Task: estimate the r²SCAN+rVV10 result for AuAgSr₂As₂ [P6̄m2].
Answer: volume 24 Å³/atom

Q: What does r²SCAN+SOC give for LaH₂Br [R3̄m]?
A: The r2SCAN gap with the coupling is 2.66 eV.

Q: What does r2SCAN give for VNa₃OS₃ [Pnma]?
A: The energy above hull is 0.0 meV/atom, the cohesive energy is 4.02 eV/atom and the density is 2.29 g/cm³.

Task: estimate the r2SCAN result for Zn₂AgTi [Fm3̄m].
Answer: states at the Fermi level per eV per atom of its element (Ti 3d) 1.16, states at the Fermi level per eV per atom of its element (Ag 4d) 0.046 and states at the Fermi level per eV per atom of its element (Zn 3d) 0.013

Q: What does r2SCAN give for Ga₂Ta₂Hf [P4/mbm]?
A: The unscreened plasma energy of free electrons is 4.32 eV, the least unscreened plasma energy over polarisations is 3.25 eV, the lowest plasmon is 19.28 eV, the sunlight absorbed by an opaque piece is 48 %, the daylight through a 10 nm film is 30 % and the width of hyperbolic range is 0.00 eV.

Q: What does r²SCAN+rVV10 give for AuFrS₂ [Cmcm]?
A: The mean Bader basin volume (Fr) is 44.3 Å³, the mean Bader basin volume (Au) is 24.6 Å³ and the mean Bader basin volume (S) is 31.7 Å³.

Task: estimate the r²SCAN+rVV10 result for C₁₂H₁₂Ag₂CoN₈ [P4̄2₁c].
Answer: calculated least direct gap 2.57 eV

Q: What does HSE06 give for Na2MgTeS4 [Imma]?
A: The calculated band gap is 1.1 eV.